## Br₇Ce₂Rb (Cmmm, no. 65)
r²SCAN+U results
mean Bader basin volume V_Bader of Rb: 33.6 Å^3
mean Bader basin volume V_Bader of Ce: 20.6 Å^3
mean Bader basin volume V_Bader of Br: 41.3 Å^3

## Cu₃Mn (Pmmn, no. 59)
DFT (r2SCAN) results
shear modulus of elasticity: 52.1 GPa
modulus of elasticity: 139 GPa
Poisson coefficient: 0.33
theoretical density: 8.33 g/cc
hydrostatic bulk modulus: 138 GPa
A^U: 0.56